h-BN (space group P63/mmc), P on B's site | HSE06 (remark: the host's gap may be too narrow) | transition level above valence band (+2/+1): 1.34 eV | transition level below conduction band (+2/+1): 4.17 eV | transition level above valence band (+1/0): 1.59 eV | transition level below conduction band (+1/0): 3.92 eV
GeSi3 (space group P-4m2, No. 115), Ag atom occupying a Si lattice site, ordered alloy, 2g site coordinated by 2 Si and 2 Ge, mean distance 2.38 Å | G0W0 from r2SCAN + r2SCAN relaxation energies (remark: less sure for a partly filled d or f shell; not converged with the cell's size; not checked against measurements) | transition level above valence band (0/-1): 0.68 eV
4H-SiC (space group P63mc), interstitial H next to interstitial H, net spin 1 μB at charge -1 and 0 μB at charge -2 | HSE06 (remark: one charge is never the lowest (negative U); the pair isn't bound at some charges) | transition level above valence band (-1/-2): 1.57 eV | transition level below conduction band (-1/-2): 1.57 eV
monoclinic HfO2 (space group P21/c), interstitial B, net spin 0 μB at charge +1 and 1 μB at charge 0 | r²SCAN (remark: one charge is never the lowest (negative U); this method missed its lab check) | transition level above valence band (+1/0): 4.15 eV | transition level below conduction band (+1/0): 0.44 eV